{"formula": "Ba6NiCu", "sg": "P-31c", "xc": "PBEsol", "bulk modulus [GPa]": 13}
{"formula": "rhombohedral Sc6MoO12", "sg": "R-3, no. 148", "xc": "HSE06", "bulk modulus [GPa]": 180}